Simulation summary

Formula & Case & Method & Remark & Result \\
\hline
β-phase Si$_3$N$_4$(0001), clean and reconstructed & one impact of a neutral 5 eV Cl atom, along the surface normal, targeted 0.1 Å off the highest Si atom, path 0.10 Å from Si (0.6 Å below the top) and 1.66 Å from N (at the top), 0 K slab, depth zero at the host's highest atom, positive downward & r²SCAN molecular dynamics & one trajectory, not a mean & distance from the impinging particle to its closest neighbor after 119 fs of simulation time 2.08 Å; distance from the impinging particle to its closest neighbor after 161.2 fs of simulation time 2.45 Å; distance from the impinging particle to its closest neighbor after 203.3 fs of simulation time 2.13 Å; distance from the impinging particle to its closest neighbor after 245.4 fs of simulation time 2.23 Å \\
aqueous conversion of [ScBr(H2O)5]²⁺ (octahedral, singlet) to [ScBr(H2O)7]²⁺ (square antiprismatic, singlet) & reaction balanced with liquid water & PBE0-D3(BJ)/SMD//B3LYP-D4 with no outer waters & not checked against measurements & standard Gibbs energy difference (products − reactants) at 25 °C 22.7 kJ/mol \\
amorphous multicomponent oxide with In, Ga and Zn cations in a mole ratio of 1:4:1 & O atom (bonded to 2 In and 2 Ga; 2.69 Å from the defect) at an O vacancy (charge 0; the missing O was bonded to 2 Ga and 1 Zn; nearest metals Ga at 1.6 Å, Zn at 1.7 Å, Ga at 2.2 Å, Ga at 2.6 Å and In at 3.3 Å) & LAK on r²SCAN geometries & such values missed their lab check; a learned potential made the glass & nuclear quadrupole coupling constant C_Q of ¹⁷O 2.48 MHz \\
cleavage of the silicon–bromine bond by aqueous F⁻ on a halogen-etched silicon surface modeled as a Si(SiH$_3$)$_3$–Br cluster & no additional explicit waters, 1 M etchant, direct pathway without adduct formation & B3LYP-D4/C-PCM & this method missed its lab check; rough, as its top isn't a saddle; with so few waters the barrier may be far off & ΔG at 25 °C from the lower to the upper of the two points defining the ωB97M-V barrier 22.4 kJ/mol \\